OH* on (CH3)3CN-precovered Mo(110), 1.7 (CH3)3CN nm⁻², supercell area of 1.75 nm² by RPBE//rev-vdW-DF2 (remark: the same calculation in rev-vdW-DF2 missed its lab check on clean surfaces; the clean surface's cell may differ in width) → weakening of adsorption relative to the clean surface (positive if weaker) 0.02 eV
Al/Sc-terminated Al3Sc(111) with adsorbed CH3CHCH2 by rev-vdW-DF2 → ΔZPE of adsorption 0 eV, net Bader charge of the adsorbate -1.36 e, ΔΦ upon adsorption (1 adsorbate per 1.16 nm²) -0.36 eV, highest harmonic vibrational frequency of the adsorbate 2994 cm-1